Calculated properties

B2 IrY / r2SCAN / spin moment per Ir atom: 0.22 Bohr magnetons
post-perovskite calcium iridate / PBE0 / spin moment per Ir atom: 0.48 Bohr magnetons
iridium oxide (IrO₂) (P4₂/mnm) / PBEsol / spin moment per Ir atom: 0.00 Bohr magnetons
IrHo (Pm3̄m) / HSE06+D3 (remark: 4f moments left out) / spin moment per Ir atom: 0.26 Bohr magnetons